Fe6CoNi3 (Amm2); EAM (force field); elastic Debye temperature θD: 345.1 K
SnHfO₃ (#160); GGA-PBEsol; optical birefringence (extraordinary minus ordinary): -0.083